DFT results

When polar orthorhombic (Pca21) Hf0.5Zr0.5O2 with Ba on 3.12% of the cation sites and compensating vacancies on 1.56% of the O sites ((111) film, 0% biaxial strain, Zr16Hf15BaO63 SQS cell, homogeneous polarization switching via the tetragonal phase) is calculated with LDA (remark: not checked against measurements), the transition-state energy for polarization switching, relative to the initial polar state is 62.9 meV per formula unit, the energy difference between the reversed and initial states at fixed dopant positions is 49.7 meV per formula unit and the half of the polarisation reversal 2P_s along the c-axis is 50.1 μC cm⁻².